Computed values

r2SCAN+rVV10 predicts that the reaction [C6H6N]* + HfCp(NMe2)3 → NMe2* + [C6H6N]Hf(C5H5)(NMe2)2 (HfCp(NMe2)3 = (cyclopentadienyl)tris(dimethylamido)hafnium) at a full inhibitor layer of aniline (bound by aniline → C6H6N* + ½ H2; 5.4 per nm²), less one molecule per cell, on bare copper(111) (1.48 nm² of surface per supercell) (remark: not checked against measurements; a surface atom is drawn up, over an unknown barrier) has a ΔE, separated reactants → adsorbed products of 0.67 eV and an E(separated products) − E(separated reactants) of 1.48 eV.